DFT results

| Formula | Symmetry | Theory | Result |
|---|---|---|---|
| N4H18Te2O10F6S2 | P1 | r2SCAN+rVV10 | volume per atom 9.7 Å3/atom |
| Co3Ni3Se8 | R-3m | r2SCAN meta-GGA | volume per atom 17.1 Å3/atom |
| Sr2Ge2Bi | Cmmm | r2SCAN+rVV10 | shortest Ge–Ge bond length 2.54 Å; first-neighbor distance r(Ge–Bi) 3.02 Å; first-neighbor distance r(Sr–Ge) 3.28 Å |
| Rh4HfLa2As3 | P-4m2 | r2SCAN meta-GGA | principal component of the electric field gradient at the lanthanum site 2.93 ×10²¹ V/m²; asymmetry parameter of the electric field gradient at La 0.73; abs(CQ) for La 14.6 MHz; frequency of the uppermost La NQR line 2.95 MHz; principal component of the electric field gradient at the hafnium site 10.5 ×10²¹ V/m²; asymmetry parameter of the electric field gradient at Hf 0.00 |
| AgNiLaSi2 | P4/nmm | r2SCAN meta-GGA | mean Bader charge on lanthanum atoms 1.53 e; mean Bader charge on nickel atoms -0.73 e; mean Bader charge on silver atoms -0.36 e; mean Bader charge on silicon atoms -0.22 e |
| Mo(PO4)F | C2/m | r2SCAN+U | effective hole mass parallel to b 1.3 m_e; mh at 4° to the (001) plane normal 18 m_e |
| MnP-type ZrTe | Pnma | r2SCAN meta-GGA | zirconium 4d occupation number per atom 3.2; mean energy of the filled zirconium 4d states measured from the Fermi level -2.34 eV; tellurium 5s occupation number per atom 1.7; mean energy of the filled tellurium 5s states measured from the Fermi level -12.49 eV; tellurium 5p occupation number per atom 4.4; mean energy of the filled tellurium 5p states measured from the Fermi level -4.25 eV |
| Fe2CoCaBa2F14 | C2/c | r2SCAN+U | principal component of the electric field gradient at the iron site -2.82 ×10²¹ V/m²; asymmetry parameter of the electric field gradient at Fe 0.76 |
| GaRu5Mg2B2 | Pmc2_1 | r2SCAN meta-GGA | density of states at the Fermi energy 0.68 per eV per atom |
| Ga2RhSr6 | P-62m | r2SCAN meta-GGA | first-neighbor distance r(Sr–Rh) 3.09 Å; first-neighbor distance r(Sr–Ga) 3.47 Å |
| SrPdO2 | Cmcm | HSE06 hybrid DFT | calculated bandgap 2.39 eV |
| NiYSrTe3 | C2/m | HSE06 hybrid DFT | calculated smallest valence-to-conduction band separation at the same k-point 0.99 eV |
| Al4La3Ge4 | C2/m | r2SCAN meta-GGA | first-neighbor distance r(Al–Ge) 2.47 Å; first-neighbor distance r(La–Ge) 3.20 Å |
| C12H12N6O4 | P-1 | r2SCAN+rVV10 | mh* (9° from b) 5.5 m_e; hole effective mass mh* at 9° from the (100) normal 27 m_e; effective hole mass along a direction tilted 8° from the c axis 42 m_e |
| V3Al | P4/mmm | r2SCAN meta-GGA | 450 nm reflectance 48 %; 550 nm reflectance 53 %; 633 nm reflectance 55 %; 650 nm reflectance 56 % |
| ZrAg3NaTe4 | P-43m | r2SCAN+rVV10 | G-modulus 5.4 GPa; Young's modulus 15.4 GPa; lateral contraction ratio ν 0.42; density 5.48 g/cc; bulk modulus B 32.0 GPa; AU 2.2 |